First-principles data

[DFT-PBEsol] RuHfSi (010) surface [No. 62], slab thickness = 8.1 Å: workfunction = 4.49 eV
[AM05] MnNbO4 [I-4m2], (100) surface, 7.8 Å film: workfunction = 5.21 eV
[DFT-r2SCAN] Fe2CoNi3 [Cmmm], (010) surface, 10.4 Å film: workfunction = 4.66 eV
[DFT-PBEsol] ZnCuMg4 (100) surface [No. 97], slab thickness = 13.1 Å: workfunction = 3.49 eV
[DFT-PBEsol] ReUB4 (010) surface [No. 65], slab thickness = 9.3 Å: workfunction = 3.21 eV
[WC] Pt2YBaP2 (11-20) surface [No. 164], slab thickness = 8.2 Å: workfunction = 3.28 eV
[DFT-PBEsol] NiCuLaGe2 (100) surface [No. 119], slab thickness = 8.3 Å: workfunction = 3.96 eV
[BLYP] Fe2Ge, (10-10) film, about 11 Å thick: workfunction = 4.34 eV
[r2SCAN+rVV10] SnNi (10-11) surface [No. 191], slab thickness = 5.2 Å: workfunction = 4.50 eV
[SCAN+rVV10] BaMgAl2Si [Imm2], (010) surface, 9.2 Å film: workfunction = 3.38 eV
[MS-PBEl] Fe6AlSi5 [Immm], (001) surface, 5.8 Å film (remark: doubtful): workfunction = 4.64 eV
[DFT-PBEsol] PdPt2Te6 (10-10) surface [No. 162], slab thickness = 12.1 Å: workfunction = 4.88 eV
[DFT-r2SCAN] AlCuTi2 (001) surface [No. 11], slab thickness = 7.5 Å: workfunction = 4.12 eV
[N12] KNa2Sb, (110) film, about 8 Å thick, with In for the outermost Na: workfunction = 2.81 eV
[DFT-PBEsol] AuNiBaP (100) surface [No. 129], slab thickness = 5.8 Å: workfunction = 2.77 eV
[HISS+SOC] In2Sc3Se6, slab cut parallel to the (010) plane, around 12 Å in thickness, indices relative to the ordered structure's axes: workfunction = 5.25 eV
[r2SCAN+SOC] AlGa2PtLa (100) surface [No. 44], slab thickness = 17.0 Å: workfunction = 4.05 eV
[DFT-PBEsol] YTiIr2Al [I-4m2], (100) surface, 6.0 Å film: workfunction = 3.91 eV
[DFT-r2SCAN] ZrAg5 [C2/m], (110) surface, 11.0 Å film: workfunction = 4.14 eV
[DFT-r2SCAN] Ti2Si (10-10) surface [No. 194], slab thickness = 7.6 Å: workfunction = 4.10 eV
[optPBE-vdW] CuPt5W4 (101) surface [No. 123], slab thickness = 10.8 Å: workfunction = 4.97 eV
[vdW-DF3-opt1] NiIr2 (001) surface [No. 139], slab thickness = 10.8 Å: workfunction = 5.88 eV
[DFT-r2SCAN] InLaMgSr, slab cut parallel to the (110) plane, ≈14 Å thick, In → Hg substitution at the outermost In sites: workfunction = 2.99 eV
[DFT-PBEsol] In6Ir4Ba, slab cut parallel to the (001) plane, around 10 Å in thickness, indices relative to the ordered structure's axes: workfunction = 4.06 eV
[DFT-HSE06] InTi2N MAX phase (10-10) surface, slab thickness = 5.3 Å: workfunction = 4.03 eV
[DFT-HSE06] SnNiCuAg (010) surface [No. 11], slab thickness = 4.3 Å: workfunction = 4.31 eV
[SOGGA] Al2CuNi (11-20) surface [No. 160], slab thickness = 8.2 Å: workfunction = 4.27 eV
[DFT-PBEsol] Al2NiLu (001) surface [No. 63], slab thickness = 13.5 Å: workfunction = 4.05 eV
[vdW-DF-cx] PtRh2Ru (100) surface [No. 119], slab thickness = 9.5 Å: workfunction = 5.37 eV
[MGGAC] MgInSnBi [P4mm], (110) surface, 9.7 Å film (remark: doubtful: the cells may differ in a second way, such as a distortion that only some of them made, so their differences needn't come from the stated change): workfunction = 4.28 eV
[DFT-PBEsol] Ru2YGe2 (100) surface [No. 139], slab thickness = 4.2 Å: workfunction = 4.47 eV
[DFT-r2SCAN] ZnAgHf (100) surface [No. 107], slab thickness = 7.6 Å: workfunction = 3.94 eV